Simulation summary

[rMS-RPBEl] Sc3Te4 [C2/m] (remark: doubtful: it includes the strain energy of another functional's geometry): formation enthalpy = -1.29 eV atom⁻¹
[MS2] LiO [No. 194], started as wurtzite: formation enthalpy = -0.80 eV atom⁻¹; vs experimental value: Li2O2 (hexagonal, P63/mmc): formation enthalpy = -636 kJ/mol
[hybrid DFT (HSE06)] Ti4CdAu [Pmmn] (remark: doubtful: it relaxed to a cell whose proportions differ from the given one's by over 8%): formation enthalpy = -0.19 eV atom⁻¹
[RPA@r2SCAN] Ti2MoPd [No. 123]: formation enthalpy = -0.40 eV atom⁻¹
[GAM] Hf5C4O [No. 71]: formation enthalpy = -0.72 eV atom⁻¹
[MS0] TiSnSe4 [No. 44] (remark: doubtful: it includes the strain energy of another functional's geometry): formation enthalpy = -0.65 eV atom⁻¹
[DFT (PBEsol)] In2WO6 [No. 12]: formation enthalpy = -1.80 eV atom⁻¹
[hybrid DFT (HSE06)] Sc2SnN [No. 194] (remark: doubtful: it includes the strain energy of another functional's geometry): formation enthalpy = -1.38 eV atom⁻¹
[BEEF-vdW] CdZn3SnO6 [No. 160]: formation enthalpy = -1.35 eV atom⁻¹
[AM05] AuZn5 [No. 216]: formation enthalpy = -0.01 eV atom⁻¹
[DFT (PBEsol)] Zn2Pb2SSe3 [No. 156]: formation enthalpy = -0.46 eV atom⁻¹
[DFT (r2SCAN)] AgCd2InSe4 [Cm]: formation enthalpy = -0.62 eV atom⁻¹
[DFT (PBEsol)] NbRh2Al [No. 225]: formation enthalpy = -0.63 eV atom⁻¹
[LAK] TiGe2SiO8 [No. 65] (remark: doubtful: it includes the strain energy of another functional's geometry): formation enthalpy = -2.48 eV atom⁻¹
[DFT-LDA] C16H4Cl4Bi4 [No. 2] (remark: doubtful: it includes the strain energy of another functional's geometry): formation enthalpy = 0.40 eV atom⁻¹
[hybrid DFT (HSE06)] hexagonal Ga2S3: formation enthalpy = -0.77 eV atom⁻¹; vs experimental value: Ga2S3 (Cc): formation enthalpy = -122.8 kcal/mol (298 K)
[DFT (r2SCAN)] Cs2Rh2NiS4 [No. 63]: formation enthalpy = -0.87 eV atom⁻¹
[WC] AgIn [No. 191] (remark: doubtful: it includes the strain energy of another functional's geometry): formation enthalpy = 0.00 eV atom⁻¹
[DFT (r2SCAN)] Cu2WSe5 [C2/m]: formation enthalpy = -0.11 eV atom⁻¹
[PET-OMat-S (machine-learned potential)] Mn2N [No. 194]: formation enthalpy = -0.36 eV atom⁻¹
[PET-OMat-S (machine-learned potential)] CdZn4SSe4 [I-4m2]: formation enthalpy = -0.70 eV atom⁻¹
[optB88-vdW] Sc2SeTe2 [No. 166]: formation enthalpy = -1.50 eV atom⁻¹
[BEEF-vdW] Rh4Pt3 [No. 44] (remark: doubtful: it includes the strain energy of another functional's geometry): formation enthalpy = 0.03 eV atom⁻¹
[hybrid DFT (HSE06)] KLiCrO4 [No. 82]: formation enthalpy = -1.86 eV atom⁻¹